{"formula": "K2NiF4-type SnBa₂O₄", "case": "Na_Sn defect, 1 in 5", "xc": "PBEsol", "total spin moment ms of the cell [μ_B]": 3}
{"formula": "Zn2Cr3GaSe8", "sg": "R-3m", "case": "neutral Ga-on-Cr antisite, 28-atom cell", "xc": "LDA", "remark": "not the ground state", "total spin moment ms of the cell [μ_B]": 15, "max. atomic spin moment ms [μ_B]": 3.289}
{"formula": "In₆As₅Sb", "sg": "P4̄m2, no. 115", "case": "Zn_In defect (site 3 of 3), 8.33% Zn", "xc": "r²SCAN+D3(BJ)", "remark": "doubtful", "total spin moment ms of the cell [μ_B]": 0.286, "max. atomic spin moment ms [μ_B]": 0.048}
{"formula": "SrCaSn", "sg": "P31m", "case": "neutral Sn vacancy (next to 6 Ca and 3 Sr), 27-atom cell", "xc": "AM05", "total spin moment ms of the cell [μ_B]": 0.000, "max. atomic spin moment ms [μ_B]": 0.000}
{"formula": "Al₃PAs₂", "sg": "I4̄m2, no. 119", "case": "V_Al⁰ defect (next to 4 As), 30-atom cell", "xc": "PBEsol", "total spin moment ms of the cell [μ_B]": 1.052, "max. atomic spin moment ms [μ_B]": 0.069}
{"formula": "InBa₃Se₄Cl", "sg": "I4/mcm, no. 140", "case": "Sn_In defect, 1 in 4", "xc": "BEEF-vdW", "total spin moment ms of the cell [μ_B]": 1.001, "max. atomic spin moment ms [μ_B]": 0.188}
{"formula": "paratellurite (TeO₂)", "case": "P_Te defect, 1 in 8", "xc": "r2SCAN", "total spin moment ms of the cell [μ_B]": 1, "max. atomic spin moment ms [μ_B]": 0.065}
{"formula": "RbCsTe", "sg": "F4̄3m, no. 216", "case": "V_Cs⁰ defect, 24-atom cell", "xc": "r2SCAN", "total spin moment ms of the cell [μ_B]": 1, "max. atomic spin moment ms [μ_B]": 0.141}
{"formula": "VBiMg₂O₆", "sg": "Cmcm, no. 63", "case": "Cl_O defect (4-fold site), 1 in 24", "xc": "vdW-DF-cx", "total spin moment ms of the cell [μ_B]": 0.997, "max. atomic spin moment ms [μ_B]": 0.343}
{"formula": "spinel Ni₂GeO₄", "case": "Bi_Ni defect, 1 in 8", "xc": "PBEsol", "total spin moment ms of the cell [μ_B]": 13, "max. atomic spin moment ms [μ_B]": 1.543}
{"formula": "MnUO₄", "sg": "Imma, no. 74", "case": "Mn_U⁰ defect, 24-atom cell", "xc": "r2SCAN", "total spin moment ms of the cell [μ_B]": 21, "max. atomic spin moment ms [μ_B]": 3.938}
{"formula": "Ti3InN", "sg": "Pm-3m", "case": "Y substituting for Ti, 1 in 24", "xc": "LDA", "remark": "doubtful", "total spin moment ms of the cell [μ_B]": 0.011, "max. atomic spin moment ms [μ_B]": 0.001}